Calculated properties

hybrid DFT (HSE06) predicts that Zr3Ir6Fe2Co [C2/m] (remark: doubtful: the cell isn't fully relaxed) has a N(E) within ~0.4 eV of E_F of 0.287 states/eV per atom, a spin polarisation near the Fermi level of -56.15 % and a maximum site-projected spin moment of 3.587 Bohr magnetons.